At the B2GP-PLYP-D3(BJ)//ωB97X-D3(BJ) level, gaseous InMe2(O2CH) (name: (formato)dimethylindium) (remark: not checked against measurements) shows a vertical ionisation energy (VIE) of 9.79 eV, an adiabatic ionization energy of 8.80 eV, an adiabatic electron affinity (rearranged anion) of 0.35 eV and a vertical electron detachment energy of the rearranged anion of 1.81 eV.
At the PBE0-D3(BJ)//ωB97X-D3(BJ) level, the gas-phase dissociative ionization e⁻ + BEt → B + C2H5⁺ + 2 e⁻ (remark: not checked against measurements) shows a thermochemical onset at 0 K of 11.85 eV.
At the rev-vdW-DF2//r²SCAN+rVV10 level, the reaction Mn(PMe3)* + PMe3(g) → Mn(PMe3)2* at a top Mn atom (originally bonded to 5 Cl) on (101̄4) surface of MnCl₂ (1.58 nm² cell) (remark: not checked against measurements; a state may be metastable) shows a reaction energy of the ligand's uptake of -0.62 eV.
At the ωB97X-D3(BJ) level, gaseous Ru(EtCp)Me(CO) (name: carbonyl(ethylcyclopentadienyl)(methyl)ruthenium) shows a Hirshfeld charge of the ruthenium atom of 0.33 e, a Hirshfeld charge of the ethylcyclopentadienyl group of -0.02 e, a total Hirshfeld charge of the methyl group of -0.20 e and a CO ligand charge (Hirshfeld) of -0.10 e.